Computed values

1. orthorhombic YNiAl2 (Cmmm, #65), (100) facet, 10.4 Å thick layer: HSE calculated VBM–CBM gap 0.00 eV